Computed values

orthorhombic Br7Na5Sr (Cmcm) / r2SCAN+rVV10 / V/N 27 Å^3/atom
Sr7Ni (C2/c) / r²SCAN / V/N 50 Å^3/atom
tetragonal As2BaCu4Sb (P4/mmm) / r²SCAN / V/N 20 Å^3/atom
triclinic Br5HgMn (P-1) / r2SCAN+U+rVV10 / V/N 29 Å^3/atom
tetragonal CoMgSn4 (P4/mmm) / r²SCAN / V/N 24 Å^3/atom
tetragonal GeNi3 (I4/mmm) / r²SCAN / V/N 11 Å^3/atom
orthorhombic Fe10LaSi2 (Immm) / r²SCAN / V/N 13 Å^3/atom
Y5Tc2O12 (C2/m) / r²SCAN / V/N 13 Å^3/atom
monoclinic Al2IrLa8 (C2/m) / r²SCAN / V/N 31 Å^3/atom
orthorhombic La2Pt5Si (Imm2) / r²SCAN / V/N 21 Å^3/atom
K3CdNp2O9 (P3m1) / r2SCAN+U / V/N 15 Å^3/atom
trigonal Ca3Cd2Ga (P-3m1) / r²SCAN / V/N 27 Å^3/atom